1. germanium monoselenide [#51]: TM (remark: doubtful: it includes the strain energy of another functional's geometry) ΔHf -0.17 eV/atom [expt.: GeSe (Pnma): formation enthalpy = -50.3 kJ/mol (298.15 K, fluorine combustion calorimetry)]